DFT results

the dissociation of adsorbed Al(CH3)F into adsorbed Al(CH3) and F on Mo(321) was studied in rev-vdW-DF2 (remark: this method puts whole depositions too far uphill), where its reaction energy (each species adsorbed separately) equals -0.31 eV. Within rev-vdW-DF2, decomposition of adsorbed CCHCHCC to adsorbed CHCHC and adsorbed C2 on Al/Sc-terminated Al3Sc(111) (remark: not checked against measurements; the surface itself rearranges) is found to have a reaction energy (each species adsorbed separately) of -0.11 eV. The reaction O-H* + Mo(NMe2)4 → O-Mo(NMe2)3* + HNMe2 (with further changes of bonds; Mo(NMe2)4 = tetrakis(dimethylamido)molybdenum) on amorphous Ta2O5 with 4.7 OH/nm² (in-plane cell area 1.27 nm²) was studied in rev-vdW-DF2//r2SCAN+rVV10 (remark: not checked against measurements; one patch of a glass that a learned potential made; other bonds change too; the path was followed in a higher electronic state; the slab has a lower form), where its reaction energy (from the separated reactants to the adsorbed products) equals -2.83 eV and its desorption energy of the gaseous product equals 0.81 eV. The reaction O-H* + (O)2MoCl3* → (O)3MoCl2* + HCl (later ligand exchange; following O-H* + MoCl5 → O-MoCl4* + HCl and then O-H* + O-MoCl4* → (O)2MoCl3* + HCl; the grafted Mo is bonded to two O of the surface) on amorphous SiO2 with 4.1 OH per nm² (1.45 nm² cell) was studied in rev-vdW-DF2//r2SCAN+rVV10 (remark: not checked against measurements; one patch of a glass that a learned potential made), where its reaction energy (to the separated products) equals 0.91 eV, its reaction energy (to the adsorbed products, before desorption) equals 0.72 eV and its desorption energy of the gaseous product equals 0.19 eV. the dissociation of adsorbed COH into adsorbed CO and H on W(110) was studied in rev-vdW-DF2 (remark: not checked against measurements), where its reaction energy (each species adsorbed separately) equals -0.69 eV. Within RPBE//r2SCAN+rVV10, the reaction CoCp2 → Co(C5H5)* + C5H5* (CoCp2 = bis(cyclopentadienyl)cobalt) on Co (0001), bare (in-plane cell area 0.84 nm²) (remark: not checked against measurements) is found to have a reaction energy (from the separated reactants to the adsorbed products) of -0.66 eV. *CH3CH2CHC → *CH3CHCHC + *H on theta-CuAl2(001) (Al-terminated) was studied in r2SCAN+rVV10//rev-vdW-DF2 (remark: not checked against measurements), where its reaction energy (each species adsorbed separately) equals 0.36 eV. The reaction MoCp2H2 → C10H11Mo* + H* (by C-H scission; MoCp2H2 = bis(cyclopentadienyl)dihydridomolybdenum) on Cu (111), bare (in-plane cell area 0.88 nm²) was studied in rev-vdW-DF2//r2SCAN+rVV10 (remark: not checked against measurements), where its reaction energy (from the separated reactants to the adsorbed products) equals -1.11 eV. Within rev-vdW-DF2//r2SCAN+rVV10, the reaction Ru(tmm)(CO)3 → Ru(tmm)(CO)2* + CO (Ru(tmm)(CO)3 = tricarbonyl(trimethylenemethane)ruthenium) on model ruthenium native oxide, disordered RuO2 on Ru(0001), OH density 3.8 per nm² (in-plane cell area 1.57 nm²) (remark: not checked against measurements; its electronic state is in doubt; one patch of a glass that a learned potential made; other bonds change too) is found to have a reaction energy (from the separated reactants to the separated products) of 0.71 eV. The reaction benzaldehyde → C7H5O* + H* (by C-H scission) on bare Ru(0001) (1.01 nm² cell) was studied in rev-vdW-DF2//r2SCAN+rVV10 (remark: not checked against measurements), where its reaction energy (from the separated reactants to the adsorbed products) equals -3.39 eV. Within r2SCAN+rVV10//rev-vdW-DF2, SiH3CH2CHCH2(a) → SiH2CH2CHCH2(a) + H(a) on NiSi(111)-Ni/Si (remark: not checked against measurements) is found to have a reaction energy (each species adsorbed separately) of -1.14 eV. The etch step (*N)2SiF2 + CH3F(g) → (*N)SiF3 + *N(CH3) (CH3F breaking the Si-N back bond; once the site has reacted with 1 HF) on amorphous Si3N4 with F and NH surface densities of 4.3 and 4.3 nm⁻², respectively (at the Si atom initially bonded to two F (1.58, 1.58 Å) and two N (1.72, 1.74 Å), 1.72 Å bond cleaved, 1.16 nm² surface cell) was studied in RPBE//r2SCAN+rVV10 (remark: not checked against measurements; its edge-sharing tetrahedra may be unusually reactive; one patch of a glass that a learned potential made; one site of one small amorphous model; the surface is metastable, as it has a lower form), where its reaction energy (from the separated reactants to the product) equals -0.33 eV. Within optB88-vdW//rev-vdW-DF2, the dissociation of adsorbed IrO(CH2CHCH2) into adsorbed Ir(CH2CHCH2) and O on Ir(211) (remark: this method puts whole depositions too far uphill) is found to have a reaction energy (each species adsorbed separately) of -0.74 eV. the reaction CH2CC* → CH2* + C2* on Si-terminated hexagonal MoSi2(10-11) was studied in r2SCAN+rVV10//rev-vdW-DF2 (remark: not checked against measurements), where its reaction energy (each species adsorbed separately) equals 0.01 eV. Within optB88-vdW//r2SCAN+rVV10, the reaction [C4H9S]* + MoO2Cl2 → Cl* + [C4H9S]MoO2Cl at a full inhibitor layer of butanethiol (bound by BuSH → C4H9S* + ½ H2; 5.4 per nm²) on Pt (111), bare (in-plane cell area 1.67 nm²) (remark: not checked against measurements) is found to have a reaction energy (from the separated reactants to the separated products) of 1.04 eV. The reaction O-H* + Hf(NMe2)4 → O-Hf(NMe2)3* + HNMe2 (Hf(NMe2)4 = tetrakis(dimethylamido)hafnium) at a full inhibitor layer of butanethiol (bound by BuSH + OH* → C4H9S* + H2O; 3.0 per nm²), less one molecule per cell, on hydroxylated monoclinic ZrO2(-111), with 4.5 bridging OH per nm² (1.33 nm² cell) was studied in ωB97M-V//r2SCAN+rVV10 (remark: not checked against measurements), where its reaction energy (from the separated reactants to the adsorbed products) equals -1.69 eV. The reaction Si-H* + MoCl5 → Si-MoCl4* + HCl on Si(100)-(2×1), with one H on each dimer atom (1.18 nm² cell) was studied in optB88-vdW//r2SCAN+rVV10 (remark: not checked against measurements), where its reaction energy (from the separated reactants to the adsorbed products) equals -0.54 eV, its reaction energy (from the separated reactants to the separated products) equals -0.35 eV and its desorption energy of the gaseous product equals 0.19 eV. C5H7O2* (acac) → CH3C(O)CHC(CH2)O* + H* on mixed Al/Co-terminated CoAl(110) (acac: acetylacetonate) was studied in r2SCAN+rVV10//rev-vdW-DF2 (remark: not checked against measurements; the slab's lower magnetic state isn't used), where its reaction energy (each species adsorbed separately) equals -0.32 eV. Within RPBE//rev-vdW-DF2, HCN(a) → CN(a) + H(a) on HfN(100)-Hf/N (remark: not checked against measurements; the program warned about an electronic state) is found to have a reaction energy (each species adsorbed separately) of -0.52 eV. The reaction Si-N + H2 → Si-H + H-N of one molecule with one Si-N bond in Si44N62H26 supercell representing amorphous SiN:H with 20 at% H (one site selected for a low-lying product, d(Si–N) = 1.78 Å, ∠Si–N–Si = 124° and 124° involving this bond, attacked Si with 4 N neighbors, leaving N with 3 Si) was studied in r2SCAN on r2SCAN+rVV10 geometries (remark: the same calculation in r2SCAN+rVV10 missed its lab check on reaction energies; the glass is a bond-switching model), where its reaction energy (from the free gas and the empty glass, negative if favourable) equals -0.60 eV. Within optB88-vdW//r2SCAN+rVV10, the reaction Mo(cht)(CO)3 → Mo(cht)(CO)2* + CO (Mo(cht)(CO)3 = tricarbonyl(cycloheptatriene)molybdenum) on amorphous Al2O3 with 7.2 OH/nm² (in-plane cell area 1.11 nm²) (remark: not checked against measurements; one patch of a glass that a learned potential made; the slab has a lower form) is found to have a reaction energy (from the separated reactants to the adsorbed products) of -0.38 eV, a reaction energy (from the separated reactants to the separated products) of -0.04 eV and a desorption energy of the gaseous product of 0.35 eV. Within RPBE//rev-vdW-DF2, CCN* → CN* + C* on Si-terminated Mo3Si(110) (remark: not checked against measurements) is found to have a reaction energy (each species adsorbed separately) of 1.03 eV. Within RPBE//rev-vdW-DF2, SiCl2CH2CHCH2(a) → SiClCH2CHCH2(a) + Cl(a) on CoSi(100)-Co/Si (remark: not checked against measurements) is found to have a reaction energy (each species adsorbed separately) of 0.20 eV. Within rev-vdW-DF2//r2SCAN+rVV10, the etch step *Ni + *Cl → NiCl(g) (the Ni is an adatom, and takes Cl from the terrace) on Cl-covered NiAl(110) (1.1 Cl/nm² on the terrace) (0.92 nm² slab cell) (remark: not checked against measurements; another form of the site takes a further ligand with no barrier) is found to have a reaction energy (to the adsorbed products, before desorption) of -0.45 eV. The reaction SiMe3(NEt2) → SiMe3* + NEt2* (SiMe3(NEt2) = (diethylamino)trimethylsilane) on amorphous HfO2 with 6.7 OH per nm² (1.19 nm² cell) was studied in HSE06-D3(BJ)//r2SCAN+rVV10 (remark: not checked against measurements; a product has no bond to the surface, and might desorb; one patch of a glass that a learned potential made), where its reaction energy (from the separated reactants to the adsorbed products) equals -0.75 eV. the reaction Hf(cyclo[CCHCHCHCH])* → Hf* + cyclo[CCHCHCHCH]* on Si-terminated HfSi(210) (axes b < c < a) was studied in r2SCAN+rVV10//rev-vdW-DF2 (remark: this method puts whole depositions too far uphill), where its reaction energy (each species adsorbed separately) equals 1.46 eV. Within optB88-vdW//rev-vdW-DF2, RhHF5* + H* -> RhF5* + H2* on Rh (111) (remark: this method puts whole depositions too far uphill) is found to have a reaction energy (each species adsorbed separately) of -0.35 eV. the dissociation of adsorbed SiIOH into adsorbed SiOH and adsorbed I on the Ru/Si-terminated (110) surface of CsCl-type RuSi was studied in RPBE//rev-vdW-DF2 (remark: not checked against measurements), where its reaction energy (each species adsorbed separately) equals -0.26 eV. CH3CH2CH2_ad → CH3CHCH2_ad + H_ad on IrSi (011) (Si-terminated, axes b < a < c) was studied in r2SCAN+rVV10//rev-vdW-DF2 (remark: not checked against measurements), where its reaction energy (each species adsorbed separately) equals 0.24 eV. Ti(NH)Cl3(a) → TiNCl3(a) + H(a) on TiN(100)-N/Ti was studied in RPBE//rev-vdW-DF2 (remark: this method puts whole depositions too far uphill), where its reaction energy (each species adsorbed separately) equals 0.95 eV. The reaction Si-C + H2O → Si-OH + H-C of one molecule with one Si-C bond in carbon-bridged OSG (SiCOH) with bridging CH2:O = 1:3 (model Si32C16O48H32) (attack at the Si of one SiO2C2 unit, 1.87 Å bond picked for low final-state energy, leaving C attached to 2 H and 2 Si at 107°, 111° and 116° to this bond) was studied in PBE0-D3(BJ) on r2SCAN+rVV10 geometries (remark: the same calculation in r2SCAN+rVV10 missed its lab check on reaction energies; the glass is a bond-switching model), where its reaction energy (from the free gas and the empty glass, negative if favourable) equals -1.15 eV. the reaction Rh(CH3CH(CH2)CH3)F3* → Rh(CH3CH(CH2)CH3)F2* + F* on Al/Rh-terminated RhAl(110) was studied in r2SCAN+rVV10//rev-vdW-DF2 (remark: this method puts whole depositions too far uphill), where its reaction energy (each species adsorbed separately) equals -0.06 eV.